Crystal	Case	Functional	Distance between I and its nearest neighbor Bi in the +1 charge state [Å]	Displacement of I from the lattice site in charge state +1 [Å]
paraguanajuatite (Bi2Se3)	point defect I_Se, 6c Wyckoff site, 3 Bi neighbors, mean distance 2.85 Å	DD-RSH-CAM	3.18	0.22